Task: estimate the PET-OMat-S+D3(BJ) (machine-learned potential) result for ordered SnS0.5Se1.5 (Pmn2_1, #31).
Answer: cell volume per atom 25.0 Å³/atom

Task: estimate the LDA result for a (0001) slab of In2AgNi2 (≈10-Å-thick layer with the outermost In substituted by Pd, indices in the ordered crystal's lattice basis).
Answer: E_vac − E_F 4.42 eV

Q: What does PET-OMat-S+D3(BJ) (machine-learned potential) give for Bi4Sb2S2Te7 (P1)?
A: The lowest optical phonon frequency at Γ (imaginary shown as negative) is 31.43 1/cm.

Q: What does HSE06 give for ZrSc6Se8 (I4/mmm, #139)?
A: The N(E) within ~0.4 eV of E_F is 0.457 states/eV per atom.

Task: estimate the PET-MAD-S 1.6 (machine-learned potential) result for Si8GeCSn6 (Cm, #8).
Answer: polycrystalline P-wave velocity 5.170 km s⁻¹, S-wave velocity of the polycrystalline material 2.920 km s⁻¹ and θ_D^el 335.1 K

Q: What does SevenNet-0 (machine-learned potential) give for Al2Pd3Hf (P-3m1, #164)?
A: The elastic constant C44 is 21.93 GPa, the ν_VRH is 0.433, the polycrystalline P-wave velocity is 4.492 km s⁻¹, the S-wave velocity of the polycrystalline material is 1.541 km s⁻¹ and the θ_D^el is 206.9 K.

Q: What does r2SCAN give for a neutral O interstitial in Ag10In3SnSb2 (Pm) (32-atom cell)?
A: The largest displacement of a host atom is 1.839 angstrom.

Task: estimate the PBEsol result for ZrCu2Tl2S4 (C2/m, #12).
Answer: calculated band gap E_g 0.15 eV

Q: What does r2SCAN+SOC give for ordered In1.5Al2.5N3P (P3m1, #156)?
A: The N(E) within ~0.4 eV of E_F is 0.053 states/eV per atom.

Task: estimate the r2SCAN result for the (010) VMoW2O8 surface (Cmmm, #65) (thickness t = 3.4 Å).
Answer: calculated band gap E_g 0.00 eV

Task: estimate the SevenNet-0 (machine-learned potential) result for substitutional antimony on the sulfur site (site 6 of 8) in VWTa2S8 (P3m1, #156) (1/24 substitution) (remark: doubtful: it includes the strain energy of another functional's geometry).
Answer: energy of substitution 1.25 eV

Q: What does r2SCAN give for PtV8 (I4/mmm, #139)?
A: The lattice constant a is 8.894 angstrom, the c-axis lattice parameter is 3.044 angstrom, the mass per unit volume is 8.310 g/cc, the average nearest-neighbor distance is 2.553 angstrom and the shortest interatomic distance is 2.502 angstrom.

Q: What does HSE06 give for the (010) surface of Hf2TiMoN2 (Amm2) (11.2 Å film)?
A: The calculated band gap E_g is 0.00 eV.

Q: What does PBEsol give for substitutional palladium on the lutetium site in lutetium orthovanadate (C2/c, #15) (1/4 substitution)?
A: The total spin magnetic moment of the cell is 1 Bohr magnetons and the highest spin moment of any atom is 0.490 Bohr magnetons.

Task: estimate the r2SCAN+rVV10 result for MnAu14Ge (Amm2).
Answer: N(E) within ~0.4 eV of E_F 0.339 states/eV per atom, spin polarisation near the Fermi level -3.79 % and highest spin moment of any atom 4.372 Bohr magnetons

Q: What does PBEsol give for substitutional ruthenium on the copper site (site 2 of 3) in Cu2C3S3 (P-1, #2) (doped with 25% ruthenium)?
A: The N(E) within ~0.4 eV of E_F is 0.294 states/eV per atom.

Task: estimate the PET-OMat-S (machine-learned potential) result for the (100) Pd2LaMg2 surface (I4/mmm, #139) (thickness t = 4.1 Å).
Answer: surface energy 0.87 J m⁻²

Q: What does r2SCAN give for neutral hydrogen in an interstitial position in TaTi2B6 (P-31m, #162) (27-site supercell)?
A: The N(E) within ~0.4 eV of E_F is 0.220 states/eV per atom.

Task: estimate the r2SCAN result for the neutral palladium self-interstitial in potassium hexafluoropalladate(IV) (P-3m1, #164) (27-site supercell).
Answer: largest displacement of a host atom 1.407 angstrom

Q: What does HSE06 give for the (11-20) In3Ag surface (P-6m2, #187) (thickness t = 8.1 Å)?
A: The calculated band gap E_g is 0.00 eV.

Task: estimate the r2SCAN result for a neutral Ti-on-Cu antisite (site 2 of 2) in Ti5Cu3 (P4/mmm) (32-atom cell).
Answer: mean outward displacement of first-shell atoms from the defect site 0.030 angstrom and largest displacement of a host atom 0.132 angstrom

Task: estimate the r2SCAN result for Y2Sc2GeBiTe2 (P2/m, #10).
Answer: cell volume per atom 27.3 Å³/atom

Q: What does PBEsol give for substitutional barium on the strontium site in ordered Sr0.5Ca0.5ZnSn (P3m1, #156) (1/4 substitution)?
A: The energy of substitution is 0.10 eV.

Task: estimate the r2SCAN result for the (11-20) InSbO3 surface (R3m, #160) (thickness t = 8.9 Å).
Answer: calculated smallest direct gap 3.328 eV